Q: What does TPSS give for SnSi₇ (P4̄m2) (-1% biaxial strain in the (001) plane)?
A: The calculated energy band gap is 0.26 eV.

Task: estimate the DFT (r2SCAN) result for FrCs₂I₃Cl₆ (C2/m).
Answer: calculated energy band gap 2.55 eV

Task: estimate the hybrid DFT (HSE06) result for SnGe₃ (I4̄2d) (remark: doubtful).
Answer: calculated energy band gap 0.21 eV

Task: estimate the hybrid DFT (HSE06) result for Zr₂ZnGa (P4/mmm) (on the lattice of Zr2ZnAl).
Answer: calculated energy band gap 0.00 eV

Q: What does hybrid DFT (HSE06) give for CdBe₂S₂Se (Imm2) (-1.6% uniaxial strain along [100])?
A: The calculated energy band gap is 2.46 eV.

Task: estimate the r2SCAN+rVV10 result for NbTiGe (I4/mmm).
Answer: calculated energy band gap 0.00 eV

Task: estimate the hybrid DFT (HSE06) result for Cd₂MgHg₂ZnS₆ (Cm).
Answer: calculated energy band gap 1.85 eV

Task: estimate the r2SCAN+D3(BJ) result for IO2F (Cc) (+3% biaxial strain in the (010) plane, other dimensions held) (remark: doubtful: it relaxed to a cell whose proportions differ from the given one's by over 8%).
Answer: calculated energy band gap 3.42 eV